compound	symmetry	theory	remark	result
La3Pt2AuIn3	P-62m	r²SCAN	metallic, and in good metals electrons carry most of the heat	bulk/shear modulus ratio 2.54; v$_{l}$ 3.64 km s⁻¹; transverse wave speed c$_{T}$ 1.85 km s⁻¹; v$_{m}$ 2.07 km s⁻¹; Debye temperature T$_{D}$ 213 K; minimum lattice thermal conductivity 0.48 W m-1 K-1
intermetallic YMgPt$_{2}$Ga$_{2}$	P$\bar{3}$m1	r²SCAN	-	hyperbolic bandwidth 0.00 eV; mean interband ε″ (800–2500 nm) 26
CuGeAs$_{2}$	I$\bar{4}$2d	r²SCAN	-	volume per atom 21.2 A^3/atom
ordered HfAs$_{0.5}$P$_{0.5}$	P6$_{3}$/mmc	r²SCAN	-	reflectance at a wavelength of 450 nm 45 %; reflectance at a wavelength of 550 nm 46 %; reflectance at a wavelength of 633 nm 49 %; reflectance at a wavelength of 650 nm 51 %
V2WS6	C2/m	r2SCAN+rVV10	-	volume per atom 18.0 A^3/atom
intermetallic Ni$_{13}$Pt$_{2}$	P$\bar{1}$	r²SCAN	-	D(E$_{F}$) 0.94 per eV per atom
ordered Na$_{0.5}$Li$_{0.5}$PbCl$_{3}$	R3	r2SCAN shifted to the HSE06 gap with spin–orbit coupling	-	refractive index extrapolated to infinite wavelength 1.95; high-frequency dielectric constant 3.82; index of refraction at 589 nm 2.02; long-wavelength birefringence 0.036; 589 nm birefringence 0.042; Abbe number (ν$_{d}$) 19
intermetallic Mg$_{3}$Pd$_{2}$Au$_{3}$	Pmmm	r²SCAN	-	ω$_{p}$ 6.29 eV; RMS Fermi velocity 8.71 ×10⁵ m/s; ρ$_{0}$ × λ 12.0 ×10⁻¹⁶ Ω m²; lowest Drude plasma frequency 5.59 eV; highest plasma frequency ω$_{p}$ in any direction 7.08 eV; ρλ product along the best axis 10.3 ×10⁻¹⁶ Ω m²